Y₆C₃Cl₅ (space group C2/m, #12); DFT (r2SCAN); permittivity at 633 nm (ε1) 6.5; permittivity at 633 nm (ε2) 4.4
Ag₈GaAl₄ (space group Amm2, #38); DFT (r2SCAN); permittivity at 633 nm (ε1) -12; permittivity at 633 nm (ε2) 20
La₂Ir₃PtSb₄ (space group P4̄m2, #115); DFT (r2SCAN); permittivity at 633 nm (ε1) 2.4; permittivity at 633 nm (ε2) 11
moly disilicide (space group Pnma, #62); DFT (r2SCAN); permittivity at 633 nm (ε1) 21; permittivity at 633 nm (ε2) 7.7
ScMgPt₂Al₂ (space group P3̄m1, #164); DFT (r2SCAN); permittivity at 633 nm (ε1) -5.4; permittivity at 633 nm (ε2) 14
MgAgZn (space group Immm); DFT (r2SCAN); permittivity at 633 nm (ε1) -15; permittivity at 633 nm (ε2) 14
Ir₃InGa₂ (space group P4/mmm, #123); DFT (r2SCAN); permittivity at 633 nm (ε1) 1.1; permittivity at 633 nm (ε2) 15
TaNb₁₄W (space group Cmmm, #65); DFT (r2SCAN); permittivity at 633 nm (ε1) -1.7; permittivity at 633 nm (ε2) 19
SrRuZnGa₂ (space group P4/mmm, #123); DFT (r2SCAN); permittivity at 633 nm (ε1) 13; permittivity at 633 nm (ε2) 8.7
RhZn4 (space group I4/m); DFT (r2SCAN); permittivity at 633 nm (ε1) -3.3; permittivity at 633 nm (ε2) 21
AgTe (space group C2/m, #12); r²SCAN+rVV10; permittivity at 633 nm (ε1) 0.72; permittivity at 633 nm (ε2) 3.8
La₂Ag₃ZnIn₄ (space group P4̄m2, #115); DFT (r2SCAN); permittivity at 633 nm (ε1) -5.4; permittivity at 633 nm (ε2) 15